Computed values

According to revPBE, PbCaTi2O6 (Cmcm) has a directionally averaged hole effective mass (harmonic mean) of 0.556 m₀.

According to DFT (PBEsol), Pb4HfZrSn2O12 (Amm2) (+1% biaxial strain in the (100) plane) has a directionally averaged hole effective mass (harmonic mean) of 0.630 m₀, an energy relative to the unstrained structure of 2.270 meV atom⁻¹ and a mean biaxial stress (tension positive) of 2.579 GPa.

At the DFT (PBE) level, NaGaTe2 (I4/mcm) (on the lattice of NaInTe2) (remark: doubtful: the gap is so narrow that the bands may be inverted) shows a directionally averaged hole effective mass (harmonic mean) of 0.492 m₀.

At the DFT (PBEsol) level, Ga5P2As3 (Cm) shows a directionally averaged hole effective mass (harmonic mean) of 0.128 m₀.

At the DFT-LDA level, ordered GeS₀.₂₅Se₀.₆₂₅Te₀.₁₂₅ (Pm) (under uniaxial strain of +2% in the [100] direction) shows a directionally averaged hole effective mass (harmonic mean) of 0.458 m₀.

At the vdW-DF-cx level, GeLi₄O₄ (Cmcm) (remark: doubtful) shows a directionally averaged hole effective mass (harmonic mean) of 1.971 m₀.

According to DFT-LDA, GaO₁₀Sb₄V (Cm) ((001) in-plane biaxial strain of -2.4%) (remark: doubtful) has a directionally averaged hole effective mass (harmonic mean) of 2.711 m₀.

According to DFT (PBEsol), Ba₃HfO₉Ti₂ (Amm2) (remark: doubtful) has a directionally averaged hole effective mass (harmonic mean) of 1.208 m₀.